a-InGaZnO₄ obtained at a quenching rate of 270 K ps⁻¹, O atom (bonded to 3 In; 2.89 Å from the defect) at an O vacancy holding one H (charge +1; as H on metal; the missing O was bonded to 2 In and 2 Zn; nearest metals Zn at 1.7 Å, Zn at 2.0 Å, In at 2.1 Å, In at 3.0 Å and In at 3.5 Å) | DFT (r2SCAN) (remark: such values missed their lab check; a learned potential made the glass) | ¹⁷O C_Q: 6.71 MHz | quadrupolar asymmetry: 0.54
amorphous 4:2:3 indium-gallium-zinc oxide, O atom (bonded to 3 In; to 4 In without the defect; 2.26 Å from the defect) at an O vacancy (charge +2; the missing O was bonded to 2 In, 1 Ga and 1 Zn; nearest metals In at 2.0 Å, Zn at 2.3 Å, Ga at 2.3 Å, In at 2.7 Å and In at 3.4 Å) | HSE06 on r2SCAN geometries (remark: such values missed their lab check; a learned potential made the glass; the structure isn't a minimum in HSE06) | ¹⁷O C_Q: 4.88 MHz
amorphous oxide of In and Zn in the atomic ratio 1:1, O atom (neighbours Zn at 1.96 Å (which has 4 O), In at 2.07 Å (5 O), In at 2.12 Å (5 O); 2.57 Å from the defect) at interstitial H (charge -1; as H on metal; nearest metals Zn at 1.7 Å, In at 1.8 Å, Zn at 2.7 Å, Zn at 2.8 Å and Zn at 2.8 Å) | DFT (r2SCAN) (remark: such values missed their lab check; a learned potential made the glass; usually not the lowest form at this charge) | ¹⁷O C_Q: 5.97 MHz | quadrupolar asymmetry: 0.54